Simulation summary

| crystal | symmetry | system | functional | remark | result |
|---|---|---|---|---|---|
| HCl adsorbed on Mo(321) | - | - | rev-vdW-DF2 | this method missed its lab check; some starts fell apart, so it may be short-lived | chemisorption or physisorption energy (negative if bound) -0.41 eV |
| perovskite SrHfO$_{3}$ with 4 Sr replaced by Ba in a supercell of 8 formula units | - | single SQS, fully relaxed, space group Pmm2, pseudocubic a ≤ b ≤ c | PBEsol on r2SCAN+rVV10 geometries | not checked against measurements | average Born effective charge of Hf along the a axis 5.78 e; mean hafnium dynamical effective charge along the b axis 5.78 e; average c-axis Born charge of hafnium 5.83 e; average Born effective charge of O along the a axis -2.80 e; mean oxygen dynamical effective charge along the b axis -2.80 e; average c-axis Born charge of oxygen -2.85 e |
| AlH(CH3)Cl adsorbed on Al/Rh-terminated RhAl(110) | - | - | rev-vdW-DF2 | - | d(Al–Cl) in the adsorbate 2.30 Å; d(Al–H) in the adsorbate 2.01 Å |
| TaNiP | Pnma | relaxed using the r2SCAN functional, b the shortest axis and c the longest | r2SCAN + spin-orbit coupling | - | average carrier speed at the Fermi level 3.99 ×10⁵ m/s |
| gas-phase protolysis Ir(MeCp)(cod) + HI → Ir(cod)I + MeCpH | - | MeCpH: 1-methylcyclopentadiene, cod: 1,5-cyclooctadiene | r2SCAN-D4//ωB97X-D3(BJ) | the same calculation in ωB97M-V missed its lab check on transition metals' reaction enthalpies | molar reaction enthalpy Δ$_{r}$H at T = 298 K 66.5 kJ/mol |
| elementary step CH$_{2}$C(O)CHC(CH$_{2}$)O* + * → CH$_{2}$C(O)CHC(CH)O* + H* on Rh(211) | - | - | rev-vdW-DF2 | - | length of the breaking C-H bond in the transition state 1.61 Å; magnitude of the TS imaginary frequency with the slab atoms held fixed 810 cm^-1; net adsorbate charge at the transition state from Bader analysis -0.87 e; ΔE$_{ZPE}$‡ for the forward reaction -0.15 eV |
| Al-terminated θ-CuAl$_{2}$(001) surface with one Al atom at 2.3 Å depth replaced by Ga | - | - | rev-vdW-DF2 | this method missed its lab check on pure metals | substitution energy of Ga for Al (Ga referenced to gas-phase GaH$_{3}$ minus 3/2 H$_{2}$, Al to solid Al) -1.31 eV; energy change on moving the impurity to this site from an equivalent site 4.7 Å below the surface -0.01 eV |
| amorphous HfO$_{2}$ with 6.7 OH groups/nm² | - | O atom (bonded to H and C; donating an H bond to O) of intact adsorbed tBuCOOH, adsorbate coverage of 0.84 per nm² | r2SCAN+rVV10 | one small patch, and a learned potential made the glass; at best metastable, as a reacted form is lower | internuclear distance of the oxygen-hydrogen bond 1.04 Å; internuclear distance of the oxygen-carbon bond 1.30 Å; H···acceptor distance of the hydrogen bond donated to O 1.51 Å; z − z(top heavy atom of the adsorbate-free surface) -0.9 Å |
| dissociation of gaseous In(OAc) into In and OAc | - | - | ωB97M-V//ωB97X-D3(BJ) | not checked against measurements | bond dissociation energy D_0 4.42 eV |
| Al(CH$_{3}$)ClF adsorbed on Al-terminated γ-TiAl(110) | - | - | rev-vdW-DF2 | this method missed its lab check on binding energies | Gibbs adsorption energy within the harmonic approximation at 200 °C and 10 Pa -0.46 eV; Gibbs adsorption energy within the harmonic approximation at 300 °C and 10 Pa -0.19 eV; Gibbs adsorption energy within the harmonic approximation at 400 °C and 10 Pa 0.08 eV |
| HfSiO4 | I41/amd | C migration by the interstitial mechanism, path: the lowest for long-range travel along one line, charge -2 | DFT (PBEsol) | a rival form or path lies close; not checked against measurements | activation volume for migration (positive when the barrier increases with pressure) -7.9 Å³; slope of migration energy vs. tensile biaxial strain in the (001) plane 261 meV/%; (∂E$_{m}$/∂ε)_min over orientations, uniaxial stress along [100], tension positive 57 meV/%; (∂E$_{m}$/∂ε)_max over orientations, uniaxial stress along [100], tension positive 188 meV/% |
| gaseous AlH3(OH2) | - | name: aquatrihydridoaluminium | ωB97M-V without VV10//ωB97X-D3(BJ) | not checked against measurements | mean static electronic polarizability volume α′ 6.11 Å³ |
| bare RuAl (110) substrate | - | F atom (bonded to Al and Ru of the surface; one of 2 alike) of reacted F2 (split into 2 × F (on Al and Ru)), adsorbate coverage of 1.00 per nm² | r2SCAN on r2SCAN+rVV10 geometries | other products may be lower | initial-state Bader charge of F (no core hole) -0.83 e; Bader charge of F with the core hole (hole charge included) -0.11 e; screening electrons gained by the adsorbate with the core hole (Bader count, which overstates charge transfer) 0.30 |
| bare W(110) | - | reaction Hf(NMe2)4 → C8H23HfN4* + H* (by C-H scission; Hf(NMe2)4 = tetrakis(dimethylamido)hafnium) at a full inhibitor layer of butanoic acid (bound by nPrCOOH → C4H7O* + O* + ½ H2; 4.0 per nm²), less one molecule per cell,, 1.48 nm² cell, gas at 10 Pa | transition-state theory on r2SCAN+rVV10 | not checked against measurements; assumes that the H is carried off; with estimated vibrations | common logarithm of the net per-site reaction rate in s⁻¹ at 150 °C, competition from other reactions ignored 3.9; common logarithm of the net per-site reaction rate in s⁻¹ at 250 °C, competition from other reactions ignored 2.1; common logarithm of the net per-site reaction rate in s⁻¹ at 350 °C, competition from other reactions ignored 0.7 |
| reaction HfCl4* + Si* → HfCl3* + SiCl* on Si-terminated HfSi(210) (axes b < c < a) | - | - | r2SCAN+rVV10//rev-vdW-DF2 | this method puts whole depositions too far uphill | ΔE$_{rxn}$ (species adsorbed separately) 0.65 eV |
| gaseous Al(C2H5)3 | - | 10 Pa in 100 Pa of N2 | ωB97M-V//PBE0-D3(BJ) | not checked against measurements | log10 of the equilibrium share of formula units existing as monomer at 100 °C 0.0; log10 of the equilibrium share of formula units existing as monomer at 200 °C 0.0; log10 of the equilibrium share of formula units existing as monomer at 300 °C 0.0; log10 of the equilibrium share of formula units existing as monomer at 400 °C 0.0 |
| diffusion of the Al vacancy along the coincidence interface of RhAl(110) with O-terminated α-quartz SiO2(0001) | - | commensurate 10:6 interface supercell, rotated 0°, SiO$_{2}$ strained 0.9%/-1.1% | RPBE | the same calculation in r2SCAN missed its lab check; an idealized interface; metastable, as the host can rebuild around the defect | defect formation energy at the boundary minus that of the same defect in bulk RhAl 1.07 eV |
| amorphous phase of In-Ga-Zn-O with 3:1:1 cation stoichiometry | - | O atom (bonded to 3 In; 3.94 Å from the defect) at an O vacancy (charge +2; the missing O was bonded to 2 In and 2 Zn; nearest metals In at 2.0 Å, Zn at 2.3 Å, Zn at 2.3 Å, In at 3.0 Å and Zn at 3.4 Å) | LAK on r2SCAN geometries | such values missed their lab check; a learned potential made the glass; includes a lasting rearrangement of the glass | C_Q (e²qQ/h) of ¹⁷O 3.98 MHz |
| gaseous SiMe(NH2) | - | name: amido(methyl)silicon | binary-encounter-Bethe (BEB) theory on Hartree-Fock orbitals with an ωB97M-V threshold | not checked against measurements | electron-impact ionisation rate coefficient for Maxwellian electrons at kT = 2 eV 5.5e-16 m³/s; electron-impact ionisation rate coefficient for Maxwellian electrons at kT = 3 eV 3.3e-15 m³/s; electron-impact ionisation rate coefficient for Maxwellian electrons at kT = 5 eV 1.7e-14 m³/s; electron-impact ionisation rate coefficient for Maxwellian electrons at kT = 10 eV 7.4e-14 m³/s |
| amorphous InGaZnO4 with 6.9 OH per nm² | - | etch step *Ga + *OH + HCl(g) + H2O(g) → *Ga-Cl + H2O(g) + H2O(g) (HCl turning OH into H2O, with H2O as the proton's relay, with its Cl going to Ga), 1.16 nm² cell | HSE06-D3(BJ)//r2SCAN+rVV10 | not checked against measurements; no saddle was found; one patch of a glass that a learned potential made; the barrier from the intact adsorbed state is unknown; the surface is metastable, as it has a lower form | overall energy barrier, desorption included (largest energy rise from any state to any later state) 1.02 eV |
| dissociative electron ionisation of an isolated InCl$_{2}$(NiPr$_{2}$) molecule into InCl$_{2}$⁺, neutral NiPr$_{2}$ and 2 outgoing electrons | - | - | B2GP-PLYP-D3(BJ)//ωB97X-D3(BJ) | not checked against measurements | thermochemical onset at 0 K 10.64 eV |
| rutile TiO$_{2}$ | P4$_{2}$/mnm | complex of a H interstitial and a H interstitial ($\mathrm{H_{i}}$–$\mathrm{H_{i}}$), charge +1, spin 1/2, about C1 symmetry, nucleus: Ti with 6 O at 1.87 to 2.03 Å, 2.87 Å from the atom with the most spin | DD-PBE0 on HSE06 geometries | hardly checked against measurements for such a metal; this charge is never the stable one; the orbital term is left out, and may be large | axial component of the ⁴⁷Ti hyperfine tensor, (A∥ − a$_{iso}$)/2 -1.48 MHz |
| the gas-phase dissociative ionization e⁻ + InCl3(CO) → InCl2(CO)⁺ + Cl + 2 e⁻ | - | - | r2SCAN-D4//ωB97X-D3(BJ) | not checked against measurements | thermochemical onset at 0 K 11.47 eV |
| InGaZnO$_{4}$:Sn (R3m, 11.1% substitution on the In site, [Sn] = 1.4×10²¹ cm⁻³) | - | crystalline, Ga and Zn in distinct layers, ordered neutral dopants, lattice constants fixed at pristine r2SCAN values, SOC neglected | TASK on r2SCAN geometries | the same calculation in HSE06 missed its lab check | Burstein–Moss shift of the undoped host at the same electron concentration in the rigid-band approximation 1.265 eV; optical effective mass of the undoped host in the rigid-band approximation at the same electron concentration 0.476 m_0; bare plasma frequency ω$_{p}$ of the pristine host under rigid-band n-type doping to the same carrier density 1.99 eV |
| gas-phase dissociative ionization e⁻ + GaH3(thf) → GaH2(thf) + H⁺ + 2 e⁻ | - | thf: tetrahydrofuran | B2GP-PLYP-D3(BJ)//ωB97X-D3(BJ) | not checked against measurements | thermochemical onset at 0 K 17.06 eV |
| chromium atom replacing zirconium in a free-standing 1T-ZrSe$_{2}$ monolayer | - | - | hybrid DFT (HSE06) | a carrier spreads over the cell; such sites, shapes and spins missed their lab check | nearest-neighbour Cr–Se distance in charge state 0 2.60 Å; Bader (QTAIM) charge of the Cr atom, q = 0 1.27 e |
| NH$_{2}$N/Ru(10$\bar{1}$5) | - | - | rev-vdW-DF2 | this method missed its lab check | reaction energy of formation from gaseous NH$_{3}$ and gaseous H$_{2}$ 0.42 eV |
| an isolated pair of neutral Na and Ti atoms | - | lowest electronic state found, spin-unrestricted | scalar-relativistic r2SCAN | - | expectation value of S² at a separation of 2.6 Å 3.94 |
| polar orthorhombic ZrO$_{2}$ (space group 29) with a cation-site Ti fraction of 9.38% | - | 0 GPa, Zr$_{29}$Ti$_{3}$O$_{64}$ quasirandom supercell, single configuration | r2SCAN+rVV10 | - | ⟨ε^S⟩, static relative permittivity 29.2; static dielectric constant along the long a axis at fixed strain 22.7; ε$_{b}$ at fixed strain (static) 31.1; ε$_{c}$ at fixed strain (static, polar axis) 33.7 |
| amorphous In-Ga-Zn oxide (In:Ga:Zn = 5:1:6) | - | In atom (bonded to 5 O; 3.59 Å from the defect) at an O vacancy holding two H (charge +2; as one H on metal and a hydroxyl; the missing O was bonded to 1 In and 3 Zn; nearest metals Zn at 1.8 Å, In at 2.0 Å, Zn at 2.4 Å, Zn at 2.4 Å and In at 3.6 Å) | HSE06 on r2SCAN geometries | such values missed their lab check, which had only other elements; a learned potential made the glass; includes a lasting rearrangement of the glass | C_Q(¹¹⁵In) -65 MHz |
| the gas-phase dissociation MoOCl(OEt)⁺ → MoCl(OEt) + O⁺ | - | - | ωB97M-V//ωB97X-D3(BJ) | not checked against measurements | dissociation energy at 0 K 12.22 eV |
| a-InGaZnO (In:Ga:Zn = 1:1:2) with one O atom replaced by N | - | for E$_{F}$ at the conduction band minimum and ½N$_{2}$ and ½O$_{2}$ reservoirs, at the oxygen site formerly bound to gallium at 1.84 and 1.88 Å and zinc at 1.97 Å | hybrid DFT (HSE06) | a learned potential made the glass; not checked against measurements, and a related check on crystals missed; a single hole may be bound too weakly; one site in one model | charged-state formation energy (q = 0) 4.31 eV |